First-principles data

Within r²SCAN shifted to the HSE06 gap, tetragonal AcLiAsH (P4/nmm) is found to have a refractive index at 589 nm (across c) of 3.72 and a refractive index at 589 nm (along c) of 4.60.
K4CeSm3S8 (R-3m) was studied in r²SCAN+rVV10 shifted to the HSE06 gap, where its refractive index at 589 nm (across c) equals 2.10 and its refractive index at 589 nm (along c) equals 1.99.
Ba2Fe2OS2F2 (I4/mmm) was studied in r²SCAN shifted to the HSE06 gap, where its refractive index at 589 nm (across c) equals 2.19 and its refractive index at 589 nm (along c) equals 2.01.
trigonal Co2AgK3Cl8 (P-3m1) was studied in r²SCAN+U+rVV10 shifted to the HSE06 gap, where its refractive index at 589 nm (across c) equals 1.70 and its refractive index at 589 nm (along c) equals 1.74.
Within r²SCAN shifted to the HSE06 gap, EuGa2(SeO3)4 (P2/m) is found to have a refractive index at 589 nm (at 27° from c) of 1.94, a refractive index at 589 nm (at 25° from a) of 1.97 and a refractive index at 589 nm (along b) of 2.02.
orthorhombic Sr2Sb2O5 (Pnma) was studied in r²SCAN shifted to the HSE06 gap, where its refractive index at 589 nm (along a) equals 1.99, its refractive index at 589 nm (along b) equals 2.10 and its refractive index at 589 nm (along c) equals 2.18.
Within r²SCAN+rVV10 shifted to the HSE06 gap, C6H5AlO6P2 (P21/c) is found to have a refractive index at 589 nm (perpendicular to the ab plane) of 1.68, a refractive index at 589 nm (along b) of 1.75 and a refractive index at 589 nm (along a) of 1.89.
monoclinic C14H12CoN4O2 (C2/c) was studied in r²SCAN+rVV10 shifted to the HSE06 gap, where its refractive index at 589 nm (along b) equals 1.63, its refractive index at 589 nm (at 44° from a) equals 1.69 and its refractive index at 589 nm (at 38° from c) equals 1.83.
Co3Nb(PO4)4 (Pm) was studied in r²SCAN+U shifted to the HSE06 gap, where its refractive index at 589 nm (at 43° from a) equals 1.88, its refractive index at 589 nm (at 26° from b) equals 1.96 and its refractive index at 589 nm (at 34° from c) equals 2.11.
trigonal BaSnS2O8 (P-3) was studied in r²SCAN shifted to the HSE06 gap, where its refractive index at 589 nm (across c) equals 1.75 and its refractive index at 589 nm (along c) equals 1.79.
C12H8Br2N4Ni (P-1) was studied in r²SCAN+rVV10 shifted to the HSE06 gap, where its refractive index at 589 nm (at 4° from a) equals 1.67, its refractive index at 589 nm (nearly perpendicular to the ac plane) equals 1.99 and its refractive index at 589 nm (nearly perpendicular to the ab plane) equals 2.03.
monoclinic Cd2AsO4F (C2/c) was studied in r²SCAN shifted to the HSE06 gap, where its refractive index at 589 nm (at 9° from a) equals 1.77, its refractive index at 589 nm (along b) equals 1.78 and its refractive index at 589 nm (nearly perpendicular to the ab plane) equals 1.79.
monoclinic MnOHBr (C2/m) was studied in r²SCAN+U+rVV10 shifted to the HSE06 gap, where its refractive index at 589 nm (at 25° from c) equals 1.88, its refractive index at 589 nm (at 45° from a) equals 1.90 and its refractive index at 589 nm (nearly perpendicular to the ac plane) equals 1.91.
Within r²SCAN+rVV10 shifted to the HSE06 gap, monoclinic Bi2S3 (C2/m) is found to have a refractive index at 589 nm (at 22° from a) of 3.77, a refractive index at 589 nm (at 16° from c) of 4.17 and a refractive index at 589 nm (along b) of 4.18.
Cs2IrF6 (P-3m1) was studied in r²SCAN shifted to the HSE06 gap, where its refractive index at 589 nm (across c) equals 1.66 and its refractive index at 589 nm (along c) equals 1.60.
Within r²SCAN shifted to the HSE06 gap, monoclinic OsK3Rb2O6 (C2/m) is found to have a refractive index at 589 nm (along b) of 1.53, a refractive index at 589 nm (at 20° from a) of 1.91 and a refractive index at 589 nm (at 42° from c) of 2.20.
Within r²SCAN+U shifted to the HSE06 gap, MoP2O7 (C2) is found to have a refractive index at 589 nm (at 39° from c) of 1.94, a refractive index at 589 nm (along b) of 2.07 and a refractive index at 589 nm (at 27° from a) of 2.11.
monoclinic LaSO5H (P2_1/c) was studied in r²SCAN shifted to the HSE06 gap, where its refractive index at 589 nm (at 26° from c) equals 1.69, its refractive index at 589 nm (at 48° from a) equals 1.71 and its refractive index at 589 nm (along b) equals 1.71.
monoclinic IrTl2I2Br4 (C2/m) was studied in r²SCAN+rVV10 shifted to the HSE06 gap, where its refractive index at 589 nm (at 6° from c) equals 2.25, its refractive index at 589 nm (at 31° from b) equals 2.47 and its refractive index at 589 nm (at 34° from a) equals 2.62.
Within r²SCAN shifted to the HSE06 gap, orthorhombic CuRb2ClF3 (Aea2) is found to have a refractive index at 589 nm (along a) of 1.51, a refractive index at 589 nm (along b) of 1.51 and a refractive index at 589 nm (along c) of 1.54.
Within r²SCAN+rVV10 shifted to the HSE06 gap, triclinic C20H24CuN2O4 (P-1) is found to have a refractive index at 589 nm (at 61° from a) of 1.54, a refractive index at 589 nm (at 30° from b) of 1.84 and a refractive index at 589 nm (at 32° from a) of 1.88.
orthorhombic PdHgLi2F8 (Cmmm) was studied in r²SCAN shifted to the HSE06 gap, where its refractive index at 589 nm (along a) equals 1.80, its refractive index at 589 nm (along b) equals 1.68 and its refractive index at 589 nm (along c) equals 1.75.
monoclinic In2MnBr6Cl2 (C2/m) was studied in r²SCAN+U+rVV10 shifted to the HSE06 gap, where its refractive index at 589 nm (along b) equals 1.89, its refractive index at 589 nm (at 22° from c) equals 1.90 and its refractive index at 589 nm (at 17° from a) equals 1.98.
Within r²SCAN shifted to the HSE06 gap, monoclinic NbLiSe3 (Cc) is found to have a refractive index at 589 nm (along c) of 3.48, a refractive index at 589 nm (perpendicular to the bc plane) of 3.06 and a refractive index at 589 nm (along b) of 3.22.